r2SCAN+rVV10 run on amorphous InGaZnO4 with 6.9 OH per nm², loss peak (mostly the umbrella of CH3 bonded to Sn) in the infrared difference spectrum (after less before, reacting groups only, field normal to the surface, 20 cm-1 line width) of the step O-SnMe3* + H2O → O-SnMe2(OH)* + CH4 (earlier: SnMe4 binds at O-H and loses Me as CH4), 1.2 nm² cell (remark: not checked against measurements; one small patch, and a learned potential made the glass; the product may have lower forms) finished: infrared intensity lost (per cell, as that of one line of the same height) = 1.5 km/mol
DD-PBE0 on HSE06 geometries run on monoclinic HfO2 (P21/c), Sn on Hf's site next to Ti on Hf's site, charge +1, spin 1/2, about C1 symmetry, nucleus: Hf with 7 O at 2.03 to 2.23 Å, 2.23 Å from the atom with the most spin finished: net spin on the atom (in its Voronoi cell) = -0.010 electrons
PBEsol on rescaled r2SCAN geometries run on Al₃Ir (P6₃/mmc), unsupported Ø 0.46 nm nanowire with [101̄0] axial orientation, made, 8-atom Al₆Ir₂ repeat unit, axial transport at 300 K (remark: not checked against measurements; partly reconstructed from the ideal cut) finished: ballistic conductance = 3.34 G₀, ballistic conductance per cross-sectional area = 1.57 ×10¹⁵ S/m², ratio to the bulk's ballistic conductance per area = 5.92, ratio to the bulk's conductivity (at the same constant relaxation time) = 5.55, share of the ballistic conductance in the majority spin channel = 58 %
r2SCAN on HSE06 geometries run on rutile tin(IV) oxide, silver-on-tin substitution, charge -1, spin 1, about D2h symmetry, nucleus: Sn with 6 O at 2.02 to 2.08 Å, 3.71 Å from the atom with the most spin, mean of 4 alike (remark: the isotropic part lacks core polarization) finished: isotropic ¹¹⁹Sn hyperfine coupling a = 12.7 MHz, axial ¹¹⁹Sn hyperfine coupling b (A∥ = a + 2b) = -2.27 MHz
PBEsol run on alpha-cristobalite SiO₂ (101) surface carrying 4.9 × 10¹⁴ single silanols/cm², band of the skeletal bend at CH bonded to two C and Hf (mixed with the bend of CH bonded to two C and Hf; skeletal bend at Hf bonded to five C, N and two O; the higher in wavenumber of 2 such; 2 modes per cell) at the reacting site before the step O-Hf(C5H5)(NMe2)(OH)* + H2O → O-Hf(C5H5)(OH)2* + HNMe2 (earlier: HfCp(NMe2)3 binds at O-H and loses NMe2 as HNMe2, then H2O replaces the grafted group's NMe2 with OH, releasing HNMe2), slab model with a cell area of 1.6 nm² (remark: not checked against measurements; rough, from few k-points) finished: infrared intensity (per cell, summed over both in-plane directions) = 1.3 km/mol
r2SCAN+rVV10//rev-vdW-DF2 run on atomic H coadsorbed with a pre-existing C adlayer (11.4 atoms nm⁻²) on Al-terminated Al₃Ti(110), periodic surface cell of 1.4 square nanometres (remark: the same calculation in rev-vdW-DF2 missed its lab check on clean surfaces; the surface itself rearranges; may include a further rebuilding of the surface) finished: formation energy (against H2(g)) = -0.80 eV, change in adsorption energy from the clean surface (positive if weaker) = -0.61 eV
harmonic transition-state theory on optB88-vdW//rev-vdW-DF2 run on reaction Ru(CH2CHCH2)2(cod)* → Ru(CH2CHCH2)(CH2CHCH)(cod)* + H* on Ru(0001) precovered with 7.5 CO per nm², 1.59 nm² cell, cod: 1,5-cyclooctadiene (remark: the same calculation in rev-vdW-DF2 missed its lab check on clean surfaces' barriers; may be too fast, as any rise to the separated fragments isn't counted) finished: log10 of the forward rate constant in s⁻¹ (200 °C) = 6.5, log10 of the forward rate constant in s⁻¹ (300 °C) = 7.6, log10 of the forward rate constant in s⁻¹ (400 °C) = 8.4
r2SCAN run on amorphous gallium-zinc oxide (1:1 Ga:Zn), O atom (bonded to 4 Zn; 3.14 Å from the defect) at an O vacancy holding one H (charge +1; as H on metal; the missing O was bonded to 2 Ga and 1 Zn; nearest metals Ga at 1.8 Å, Zn at 2.1 Å, Ga at 2.8 Å, Zn at 2.9 Å and Ga at 3.2 Å) (remark: not checked against measurements; a learned potential made the glass; without the cell's charged background, about 0.2 eV higher per unit of positive charge; with the core hole its sign may differ) finished: initial-state O 1s binding-energy shift (relative to its element's mean in the defect-free film) = -0.49 eV, initial-state O 1s binding-energy shift (relative to the same atom without the defect) = 0.09 eV
ωB97X-D3(BJ) run on pre-reaction complex of the gas-phase ligand exchange VOCl₃ + AlI₃ → VOCl₂I + AlClI₂, 2S+1 = 1 finished: Al-Cl distance (bond that the reaction forms) = 3.97 Å, Al-Cl Mayer bond order (bond that the reaction forms) = 0.00
ωB97M-V/SMD//B3LYP-D4 run on aqueous-phase scission of the scandium–nitrogen bond in ScCl₂(H₂O)-NHSc(OH)₂(H₂O) (a molecular model for ScN) by HF, with 3 extra explicit water molecules and 1 M etchant, route where the new group first attaches to the metal (remark: this method missed its lab check; includes the metal's uptake of water; the metal may hold too few waters; forms with a further bridge, which can be much lower, were left out) finished: Gibbs energy of the reactant complex relative to the separated reactants (25 °C) = -104.8 kJ/mol, Gibbs energy of the first transition state relative to the separated reactants (Sc-F forms, 25 °C) = -79.9 kJ/mol, Gibbs energy of the intermediate relative to the separated reactants (with the bond whole and a new group other than water on the metal, 25 °C) = -152.3 kJ/mol, Gibbs energy of the second transition state relative to the separated reactants (Sc-N breaks and 2 H transfers, 25 °C) = -80.4 kJ/mol, Gibbs energy of the product complex relative to the separated reactants (25 °C) = -197.8 kJ/mol
r2SCAN run on gallium mononitride, germanium-manganese pair (Ge_{Ga}–Mn_{Ga}), ground-state structure at each charge state q (remark: the pair may not be bound; not checked against measurements) finished: lowest principal value of the elastic dipole (positive if it expands the crystal) (charge +2, Fermi level at the valence band top) = -6.5 eV, middle principal value of the elastic dipole (positive if it expands the crystal) (charge +2, Fermi level at the valence band top) = 0.5 eV, highest principal value of the elastic dipole (positive if it expands the crystal) (charge +2, Fermi level at the valence band top) = 6.6 eV
ωB97M-V//ωB97X-D3(BJ) run on reactant complex of the gas-phase ligand exchange Rh(acac)(cod) + AlH(CH3)2 → RhH(cod) + Al(acac)(CH3)2, singlet; acac: acetylacetonate, cod: 1,5-cyclooctadiene (remark: not checked against measurements) finished: enthalpy at 298 K relative to the separated reactants = -85.6 kJ/mol
r2SCAN ΔSCF on r2SCAN+rVV10 geometries run on hydroxylated anatase TiO₂(001) at a terminal OH coverage of 4.7 nm⁻², O atom (bonded to C, and to Ti of the surface) of intact adsorbed EtCOOH, adsorbed at a surface density of 0.78 × 10¹⁴ per cm² (remark: the real surface's full reconstruction is left out) finished: core-level O 1s binding energy (from the vacuum level of the adsorbate-free surface, calibrated to one measured line) = 537.75 eV, core-level O 1s binding-energy shift (relative to the substrate's own line) = 2.10 eV, initial-state part of the O 1s shift (relative to the substrate's own line) = 0.52 eV, final-state (screening) part of the O 1s shift (relative to the substrate's own line) = 1.58 eV
r2SCAN+rVV10 run on H-covered AlN(0001̄), reaction NH2(g) + H* → NH3(g) (abstraction by a radical) at a surface N atom, 3/4-monolayer H on the top-layer atoms, 1.00 nm² in-plane cell (remark: its k-points omit Γ, so the gap may be too wide) finished: highest occupied level of the slab (before the step, relative to vacuum) = -4.28 eV, lowest unoccupied level of the slab (before the step, relative to vacuum) = -0.69 eV, highest occupied level of the slab (after the step, with any gaseous product gone, relative to vacuum) = -4.45 eV
r2SCAN+rVV10 + harmonic transition-state theory on rescaled r2SCAN geometries and vibrations run on TaB2 (P6/mmm), F migration by the interstitial mechanism, in the fastest direction, within the (001) plane (remark: not checked against measurements; the real crystal is probably full of vacancies, unlike this ideal one; most of the impurity would be trapped at vacancies, so a measured diffusivity would be lower) finished: log10 of the diffusivity in m²/s (100 °C) = -11.8, log10 of the diffusivity in m²/s (400 °C) = -9.7, log10 of the diffusivity in m²/s (800 °C) = -8.6, activation energy of diffusion (Arrhenius slope at 400 °C) = 0.36 eV, log10 of the diffusion prefactor D0 in m²/s (400 °C) = -6.9
harmonic transition-state theory on optB88-vdW//rev-vdW-DF2 run on the reaction Al(C2H5)* → Al* + C2H5* on Al-terminated D023-ZrAl3(110) (remark: the same calculation in rev-vdW-DF2 missed its lab check on barriers) finished: log10 of the forward rate constant in s⁻¹ (200 °C) = 4.4, log10 of the forward rate constant in s⁻¹ (300 °C) = 5.8, log10 of the forward rate constant in s⁻¹ (400 °C) = 6.8, log10 of the backward rate constant in s⁻¹ (300 °C, per site at unit coverages) = 6.4
PBEsol ΔSCF on r2SCAN+rVV10 geometries run on O/TiN(111) (1 ML in bulk-continuation N sites, 1/3 of the O present as OH), C atom (in C2H5Zn; bonded to 3 H and C) of the adsorbed product of the step O-H* + ZnEt2 → O-ZnEt* + C2H6, adsorbed at a surface density of 1.08 × 10¹⁴ per cm² (remark: its lab check passed, but had no case like this; an idealized termination; the product may have lower forms; the hole is probably overscreened in this small cell) finished: core-level C 1s binding energy (from the Fermi level, calibrated to one measured line) = 285.61 eV
HSE06 run on substitutional C on the Si site near the interface of SiO₂ on the polar faces of 4H-SiC, model 3, within the 4H-SiC layer, 3.8 Å from its C-polar (0001̄) face adjoining SiO₂ at interface 2, site bonded to 4 C (remark: one site in one model; shallow levels aren't counted) finished: stable charge across the gap of 4H-SiC = 0.00 e
harmonic transition-state theory on optB88-vdW//rev-vdW-DF2 run on the reaction Cu(CF2C(O)CHC(CF3)O)(cod)* → Cu(CF2C(O)CHC(CF3)O)* + cod* on Al/Cu-terminated η2-CuAl(001) (axes b < c < a), cod: 1,5-cyclooctadiene (remark: the same calculation in rev-vdW-DF2 missed its lab check on barriers; only an estimate, as no saddle converged) finished: log10 of the forward rate constant in s⁻¹ (200 °C) = 3.1, log10 of the forward rate constant in s⁻¹ (300 °C) = 4.8, log10 of the forward rate constant in s⁻¹ (400 °C) = 6.1, log10 of the backward rate constant in s⁻¹ (300 °C, per site at unit coverages) = 1.2
LAK on r2SCAN geometries run on amorphous In-Ga-Zn oxide (In:Ga:Zn = 3:1:2), O atom (bonded to 2 Ga and 1 Zn; 2.68 Å from the defect) at an O vacancy with one H 2.8 Å away (charge -1; as H on metal; the missing O was bonded to 1 In, 1 Ga and 2 Zn; the metals nearest to the vacant site are Ga at 1.5 Å, In at 1.8 Å, Zn at 2.7 Å, Zn at 2.9 Å and Zn at 3.0 Å) (remark: such values missed their lab check; a learned potential made the glass; it may ionize in a larger cell; metals trap two of the electrons, and in HSE06 such forms are almost never as stable as charge +1) finished: quadrupole coupling C_Q of ¹⁷O = 3.14 MHz
ωB97M-V/SMD//B3LYP-D4 run on third transition structure along the Si–N scission pathway for the aqueous reaction of HF with silicon nitride modeled as a SiF₃-N(SiH₃)₂ cluster, 1 further explicit water, etchant at 1 mol/L, associative path; at this point: Si-O forms finished: Si-N Wiberg bond order (bond to the leaving group) = 0.45, intrinsic atomic orbital charge on the central Si = 2.04 e, intrinsic atomic orbital charge on the leaving N = -1.10 e, Si-O Wiberg bond order (forming bond) = 0.06
LDA on r2SCAN+rVV10 geometries run on wurtzite AlN(0001) film sandwiched between two Pt(111) electrodes under short-circuit boundary conditions, 8 cation planes thick, fcc Pt strained to fit the film, abrupt single-domain model, with 1/3 H added for each outermost cation at its top interface, polarized away from the top interface (remark: not checked against measurements; an electrode reconstructed; an electrode reconstructed in the reference capacitor) finished: shift of the top interface's electron barrier from the stoichiometric interface's = -0.09 eV
HSE06 run on zinc-blende ZnSe (F-43m), Re on Zn's site, with the pure elements as reservoirs (remark: a hybrid suits this metal reservoir poorly; not checked against measurements) finished: formation energy with Fermi level in mid gap = 4.28 eV, most stable charge with Fermi level in mid gap = 1 e, formation energy with Fermi level at valence band top (charge +2) = 2.61 eV, formation energy with Fermi level at valence band top (charge +1) = 3.07 eV, formation energy with Fermi level at valence band top (charge 0) = 4.54 eV
one-shot HSE06 on r2SCAN+rVV10 orbitals and geometries run on slab model of the orthorhombic Pca21 Hf₀.₅Zr₀.₅O₂ (011) surface (free-standing, 12 cation layers), spontaneous polarization along c, Hf/Zr/Hf/Zr plane sequence, bare slab (remark: not checked against measurements) finished: energy of the crystal that it was cut from relative to the bulk monoclinic (P21/c) phase = 66.1 meV per cation
G0W0@ωB97X-D3(BJ)//ωB97X-D3(BJ) run on gaseous Zn(OH)(hfac), name: (hexafluoroacetylacetonato)(hydroxo)zinc (remark: not checked against measurements) finished: binding energy of occupied level 8 (counted from the highest, with levels of like energy grouped) = 15.4 eV, binding energy of occupied level 9 (counted from the highest, with levels of like energy grouped) = 15.7 eV, binding energy of occupied level 10 (counted from the highest, with levels of like energy grouped) = 15.8 eV, binding energy of occupied level 11 (counted from the highest, with levels of like energy grouped) = 16.4 eV, binding energy of occupied level 12 (counted from the highest, with levels of like energy grouped) = 16.8 eV, binding energy of occupied level 13 (counted from the highest, with levels of like energy grouped) = 17.0 eV
LDA on r2SCAN+rVV10 geometries run on a shorted capacitor of polar (Pca21) ZrO2 (001) between Mo(110) electrodes, 8 cation planes thick, bcc Mo strained to fit the film, abrupt single-domain model, polarization counted from cubic fluorite, with 1/2 O removed for each outermost cation at its top interface, polarized away from the top interface (remark: the same calculation in HSE06 missed its lab check) finished: electron barrier (interface that the polarization points away from) = 1.07 eV, electron barrier (interface that the polarization points toward) = 1.13 eV, hole barrier (interface that the polarization points away from) = 2.73 eV, hole barrier (interface that the polarization points toward) = 2.68 eV
r2SCAN run on molybdenum hemicarbide (Pbcn), antimony hopping between interstitial positions, a < c < b finished: Bader charge of Sb (in the lowest state) = -0.27 e, magnetic moment of Sb (in the lowest state) = 0 μB, relaxation volume (in the lowest state) = 23.2 Å³, shortest Sb-Mo distance (in the lowest state) = 2.46 Å, shortest Sb-C distance (in the lowest state) = 2.84 Å
r2SCAN+rVV10 on rescaled r2SCAN geometries run on tungsten mononitride (Pm3̄m), C at a vacancy trap on the N sublattice (remark: not checked against measurements) finished: log10 of the vacancies per host atom needed to trap half of the C (100 °C) = -16.0, log10 of the vacancies per host atom needed to trap half of the C (400 °C) = -9.2, log10 of the vacancies per host atom needed to trap half of the C (800 °C) = -6.1
r2SCAN ΔSCF on r2SCAN+rVV10 geometries run on hydroxylated monoclinic ZrO₂(001) surface (7.5 bridging OH/nm²), Hf atom (in Cl2HHfO; bonded to O and 2 Cl, and to 3 O of the surface) of the adsorbed product of the step O-HfCl3* + H2O → O-HfCl2(OH)* + HCl (earlier: HfCl4 binds at O-H and loses Cl as HCl), adsorbed at a surface density of 0.93 × 10¹⁴ per cm² (remark: not checked against measurements; the product may have lower forms; less sure for a transition metal in a compound) finished: core-level Hf 4f7/2 binding-energy shift (relative to Hf bonded to 4 Cl in gaseous HfCl4) = -2.51 eV, initial-state part of the Hf 4f7/2 shift (relative to Hf bonded to 4 Cl in gaseous HfCl4) = -1.44 eV, final-state (screening) part of the Hf 4f7/2 shift (relative to Hf bonded to 4 Cl in gaseous HfCl4) = -1.07 eV
rev-vdW-DF2 run on a 5-atom Zn cluster on Si(100)-(2×1), with one H on each dimer atom, unreacted with the surface (remark: the same calculation in r2SCAN+rVV10 missed its lab check; another search's cluster is lower in this method) finished: energy of the heaped or upright form less the flat-lying form = -0.44 eV
dielectric-dependent range-separated hybrid r2SCAN run on Ga on In's site beside a vacancy of Se in free-standing monolayer InSe finished: most stable charge with Fermi level in mid gap = 0.00 e, highest stable charge = 2 e, lowest stable charge = -1 e
ωB97M-V/SMD//B3LYP-D4 run on the third transition state in the aqueous cleavage of the Si-C bond of SiF3-CH2CH2SiH3 (a cluster model of SiC or SiCO) by HF2⁻, 3 further explicit waters, etchant at 1 mol/L, associative path; at this point: Si-C breaks and H transfer finished: Si-C Wiberg bond order (bond to the leaving group) = 0.38, intrinsic atomic orbital charge on the central Si = 1.96 e, intrinsic atomic orbital charge on the leaving C = -0.73 e